InGa₂AlN₂P₂ (Pm, monoclinic) | PET-MAD-S 1.6 (machine-learned potential) (remark: without LO-TO splitting) | highest-frequency Γ mode without LO–TO splitting 521 cm^-1
NaTbO₂ (I4₁/amd, tetragonal), +1% biaxial strain in the (001) plane | DFT (PBEsol) | volume 13.7 A^3/atom
V₆RhGa (Pm3̄, cubic) | DFT (PBEsol) | bulk resistivity at room temperature 103.8 uOhm cm
KRb₂TeF (P4/mmm, tetragonal) | r2SCAN meta-GGA | heat of formation -1.92 eV/atom
Na₂RuZnC₆N₆ (Fm3̄m, cubic) | MACE-MPA-0 (machine-learned potential) | polycrystalline longitudinal sound velocity 6.181 km s⁻¹ | transverse sound velocity vt of the polycrystalline aggregate 2.095 km s⁻¹ | ΘD (elastic) 266.3 K
In₃Ga₃S₃TeSe₂ (P31m, trigonal) | rVV10 | heat of formation -0.48 eV/atom
Sc2Mn2Ni3Rh (Fmmm) | PBEsol+DMFT | maximum long-time d-shell magnetic moment in the paramagnetic phase 3.634 μB | largest unscreened (instantaneous) d-shell local moment 3.768 μB
Ga₂AlP₂As (P3̄m1, trigonal) | PET-OMat-S (machine-learned potential) (remark: without LO-TO splitting) | highest-frequency Γ mode without LO–TO splitting 251 cm^-1